| Crystal | Space group | System | Theory | Remark | Result |
|---|---|---|---|---|---|
| epi-Si0.5Ge0.5 on (001) Si with no strain relaxation | - | Si vacancy (charge -2; 4.9 Å into the Si0.5Ge0.5 from the interface; nearest its centre are Si at 1.8 Å, Si at 1.9 Å and Ge at 2.0 Å) in a stack | PBEsol on HSE06 geometries | atoms' shifts narrowly missed their lab check; one small model of the interface | average initial-state Ge 2p BE shift due to the defect for the 4 atoms in the lower-valued of 2 groups 3.8 Å from its center -0.46 eV; initial-state contribution to the defect-induced Ge 2p binding-energy shift ΔE_B, averaged over 2 atoms 3.8 Å from the defect center (algebraically higher of 2 distinct shifts at that distance) -0.40 eV; initial-state shift in the 2p binding energy of one silicon atom caused by the defect centered 3.8 Å away -0.41 eV; average initial-state Si 2p BE shift due to the defect for 2 atoms 3.9 Å from its center -0.56 eV; initial-state shift in the 2p binding energy of one silicon atom caused by the defect centered 4.4 Å away -0.35 eV |
| Ta | #136 | interstitial beryllium | DFT (r2SCAN) | not checked against measurements | solution energy of Be relative to bulk Be 1.42 eV |
| Ru(0001), with a quarter layer of O in hcp hollows (2×2) | - | band of the bend of CH bonded to two C and Ru (the 6th highest in wavenumber of 7 such; 4 modes per cell) at the reacting site after the step RuCp2 → Ru(C5H5)* + C5H5*, 1.0 nm² cell | r2SCAN+rVV10 | such values missed their lab check in r2SCAN+rVV10; the product may have lower forms | harmonic vibrational frequency of the band's lowest mode 887 1/cm; highest harmonic frequency in the band 903 1/cm |
| surface reaction CNH* → CN* + H* over IrSi(011), Si-terminated, axes b < a < c, with a preadsorbed Si density of 15.3 per nm² | - | 1.57 nm² cell | r2SCAN+rVV10//rev-vdW-DF2 | the same calculation in rev-vdW-DF2 missed its lab check on clean surfaces' barriers; the surface itself rearranges; the barrier may be far too high, as the path may not begin at the reactant's lowest pose; the layer is metastable | reverse barrier referenced to the products adsorbed separately 1.64 eV |
| initially bare β-Si3N4(10-10), then modified (added HF: 0.8 per nm²) | - | recoil ejection of SiF from the surface, kick along the outward normal to the group SiF as a whole, which has 3 Si-N bonds to the surface and whose Si lies 1.58 Å below the highest atom, 1.32 nm² cell at 0 K, one trajectory after a recoil of 15.37 eV | r2SCAN molecular dynamics | - | normal component of the SiF kinetic energy after 96.31 fs 1.07 eV |
| amorphous In-Ga-Zn oxide (In:Ga:Zn = 2:3:1) | - | O atom (bonded to 2 In and 2 Ga; 2.94 Å from the defect) at an O vacancy (charge +2; the missing O was bonded to 2 In and 2 Ga; nearest metals Ga at 2.2 Å, In at 2.4 Å, In at 2.5 Å, Ga at 3.0 Å and Ga at 3.3 Å) | DFT (r2SCAN) | such values missed their lab check; a learned potential made the glass | NQCC C_Q for ¹⁷O -1.85 MHz; EFG tensor asymmetry 0.68 |
| P atom on the Si site of a Si dangling bond backed by three N, near the interface of Si3N4 on the polar faces of Al0.25Ga0.75N | - | 1.0 Å into the amorphous Si3N4 from interface 2, the N face, (000-1), of Al0.25Ga0.75N against Si3N4 | hybrid DFT (HSE06) | one site in one model; this method missed its lab check | thermodynamic charge transition level ε(0/-1) referenced to the Al0.25Ga0.75N valence band maximum 3.64 eV |
| thermal ALD of Cu on Cu(111) from Cu(P(CH3)3)Cp, then O3, then H2 | - | doses: 10 Pa for 2 s then 100 Pa for 10 s then 100 Pa for 10 s, with 5 s purges | a mean-field microkinetic model on RPBE//rev-vdW-DF2 (worse than guessing on published processes) | this model missed its lab check; the precursor already loosens a ligand as it lands; the model has no sink for the precursor's carbon, so any that stays limits growth; saturation is unsure, as dense layers rebuild the surface; no growth of Cu, with solid CuO favoured; that may be false, as this functional puts deposition too far uphill | net areal density of Cu atoms added per cycle at 100 °C 0.00 atoms/nm²; net areal density of Cu atoms added per cycle at 200 °C 0.00 atoms/nm² |
| a-SiBCN (8 at.% H, Si28B24N54C8H10 supercell) | - | reaction B-N + HBr → B-Br + H-N of one molecule with one B-N bond, at one 1.44 Å bond picked as typical, with the attacked B bonded to 2 N and 1 C, and the leaving N to 1 H and 2 B at angles of 104° and 114° to the bond, in the product | r2SCAN+rVV10 | the glass is a bond-switching model; the molecule splits at another bond first | attacked-B Bader charge 1.98 e; Bader charge q(N) of the leaving atom -1.59 e; Bader charge on the Br atom of the molecule -0.64 e; net atomic charge of the transferred H from Bader analysis 0.42 e |
| Al2O3 on cation-terminated In0.5Ga0.5As(001) | - | added F atom (bonded to 1 Ga at 1.79 Å; 0.5 Å into the amorphous Al2O3 from the interface) at a Ga dangling bond (backed by two As and one O) with added F (charge 0; 0.1 Å into the In0.5Ga0.5As from the interface) in a stack | PBEsol ΔSCF on HSE06 geometries | atoms' shifts narrowly missed their lab check; one small model of the interface; the alloy is an ordered stand-in | F 1s BE referenced to the In0.5Ga0.5As VBM (calibrated to a single experimental peak) 683.59 eV |
| gaseous Mo(MeCp)(CO) | - | name: carbonyl(methylcyclopentadienyl)molybdenum | binary-encounter-Bethe (BEB) theory on G0W0 levels//ωB97X-D3(BJ) | not checked against measurements; a ground state's spin is unsure | electron-impact total ionization cross section (TICS) at 8 eV 0.845 Å²; electron-impact total ionization cross section (TICS) at 10 eV 2.31 Å²; electron-impact total ionization cross section (TICS) at 12 eV 3.98 Å²; electron-impact total ionization cross section (TICS) at 15 eV 6.92 Å²; electron-impact total ionization cross section (TICS) at 20 eV 12.3 Å²; electron-impact total ionization cross section (TICS) at 30 eV 19.6 Å² |
| a-In–Ga–Zn–O with cation ratio In:Ga:Zn = 1:1:2 | - | O atom (bonded to 2 Ga and 1 Zn; 2.85 Å from the defect) at interstitial H (charge +1; as a hydroxyl; nearest metals Ga at 2.5 Å, In at 2.6 Å, In at 2.7 Å, Ga at 2.9 Å and Zn at 3.0 Å) | DFT (r2SCAN) | such values missed their lab check; a learned potential made the glass | NQCC C_Q for ¹⁷O 3.98 MHz; EFG tensor asymmetry 0.38 |